First-principles data

crystal	case	functional	remark	HOMO energy relative to the polar Pca2_1 film, anion-aligned [eV]	CBO with respect to the polar Pca21 film, aligned at the anions [eV]
Gd-doped monoclinic HfO2 (P21/c) with Gd on 6.25% of cation sites and charge-compensating vacancies on 1.56% of O sites	film constrained in plane to the (111) net of the polar phase, biaxially strained by 0%, own lowest-energy orientation, alloy modeled by one Hf30Gd2O63 SQS	HSE06 on r2SCAN+rVV10 geometries	not checked against measurements; the monoclinic phase is strongly distorted; 4f levels left out	-0.05	0.62
Hf0.5Zr0.5O2 + 12.5 at.% Ce (cation basis), orthorhombic Pbca, antipolar	film constrained in plane to the (001) net of the polar phase, biaxially strained by -2%, own lowest-energy orientation, alloy modeled by one Hf14Zr14Ce4O64 SQS	HSE06 on r2SCAN+rVV10 geometries	not checked against measurements	-0.16	-0.15
monoclinic P21/c ZrO2	in-plane lattice fixed to the polar phase's (011) plane at -1% biaxial strain, most stable orientation of this phase	HSE06 on r2SCAN+rVV10 geometries	not checked against measurements	-0.12	-0.16